crystal & symmetry & theory & result \\
\hline
NbW2ZrSi4 & Pm & GGA-PBEsol & cell volume per atom 15 Å^3/atom \\
NiCoSr$_2$O$_5$ & P4/mmm & GGA-PBE & enthalpy of formation -1.8 eV atom⁻¹ \\